r2SCAN run on Ni3Si (Pm-3m, cubic), added Mg atom, having taken the site of one Ni, which it pushed off finished: Mg Bader charge = 1.61 e, Mg magnetic moment = 0.01 Bohr magnetons, relaxation volume = 24.4 Å3, minimum Mg-Ni distance = 2.51 Å, minimum Mg-Si distance = 2.65 Å